Cu2Ga2Te3Se (C2)
functional: r²SCAN
net magnetic moment μ: 0.00 μ_B/atom

Hf2Pd (I4/mmm)
functional: r²SCAN
net magnetic moment μ: 0.00 μ_B/atom

Pa2AuZn3 (Fmmm)
functional: r²SCAN
net magnetic moment μ: 0.31 μ_B/atom

Ag3Ni3TeO8 (C2/m)
functional: r²SCAN
remark: the magnetic order is undecided
net magnetic moment μ: 0.08 μ_B/atom

Cu(SCN)2 (P-1)
functional: r²SCAN+rVV10
net magnetic moment μ: 0.00 μ_B/atom

Ba8HfZr7O24 (I4/mmm)
functional: r²SCAN
net magnetic moment μ: 0.00 μ_B/atom

TlFeO3 (Pnma)
functional: HSE
net magnetic moment μ: 0.00 μ_B/atom

lithium strontium orthosilicate (P3121)
functional: r²SCAN+rVV10
net magnetic moment μ: 0.00 μ_B/atom

YTa3O9 (P21/m)
functional: DFT-LDA
net magnetic moment μ: 0.00 μ_B/atom

aluminium vanadate (Cmcm)
functional: HSE
net magnetic moment μ: 0.00 μ_B/atom

PbZn16Si7O40 (Cm)
functional: r²SCAN
net magnetic moment μ: 0.00 μ_B/atom

digallium tritelluride (Cc)
functional: HSE06+D3
net magnetic moment μ: 0.00 μ_B/atom

CsCuHfTe3 (P21/m)
functional: r²SCAN+rVV10
net magnetic moment μ: 0.00 μ_B/atom

K2Sr(SeO4)2 (R-3m)
functional: r²SCAN+rVV10
net magnetic moment μ: 0.00 μ_B/atom

NiTiTe2 (Pmna)
functional: r²SCAN+rVV10
net magnetic moment μ: 0.00 μ_B/atom

PtAsBr (P42/mmc)
functional: r²SCAN
net magnetic moment μ: 0.00 μ_B/atom

ScFe3Si2 (P6/mmm)
functional: r²SCAN
net magnetic moment μ: 0.00 μ_B/atom

Cu8Ge8O7N8S (Cm)
functional: r²SCANh
net magnetic moment μ: 0.00 μ_B/atom

Rb3W2N5 (I41)
functional: r²SCAN
net magnetic moment μ: 0.00 μ_B/atom

Ge3TcS8F48 (C2/m)
functional: r²SCAN+rVV10
remark: the magnetic order is undecided
net magnetic moment μ: 0.05 μ_B/atom

Ba8Sr8Ca8Mo8O47S (Imm2)
functional: r²SCAN
net magnetic moment μ: 0.00 μ_B/atom

Fe3Ni2N (P4132)
functional: r²SCAN
net magnetic moment μ: 1.57 μ_B/atom

WTe4O5F20 (P-1)
functional: r²SCAN+rVV10
net magnetic moment μ: 0.00 μ_B/atom

Na3TlFe2O6 (C2/m)
functional: r²SCAN+U
net magnetic moment μ: 0.00 μ_B/atom

Ag3NSeO3 (R3c)
functional: HSE
net magnetic moment μ: 0.00 μ_B/atom

Ca2BiVO6 (Cmc21)
functional: HSE
net magnetic moment μ: 0.00 μ_B/atom

BaAl2Te4 (P4/nbm)
functional: r²SCAN+rVV10
net magnetic moment μ: 0.00 μ_B/atom

PbNi2F9 (P321)
functional: r²SCAN
net magnetic moment μ: 0.00 μ_B/atom

MoCrB2 (I41md)
functional: r²SCAN
net magnetic moment μ: 0.00 μ_B/atom

CaCl2-type calcium bromide
functional: r²SCAN+rVV10
net magnetic moment μ: 0.00 μ_B/atom

CaMg4Zn2 (Cmmm)
functional: r²SCAN+rVV10
net magnetic moment μ: 0.00 μ_B/atom

V3MoO6 (Ia-3)
functional: r²SCAN+U
remark: the magnetic order is undecided
net magnetic moment μ: 0.15 μ_B/atom